| crystal | symmetry | functional | remark | result |
|---|---|---|---|---|
| tetragonal AgAu2Mo | P4/mmm, No. 123 | optB88-vdW | - | near-Fermi-level density of states (DOS, window half-width ≈ 0.2 eV) 0.598 states/eV per atom; average Fermi velocity 4.994 10⁵ m/s |
| trigonal PtNaRbF6 | P312, No. 149 | SevenNet-0 (machine-learned potential) | without LO-TO splitting | highest optical phonon frequency at Γ 557 cm^-1 |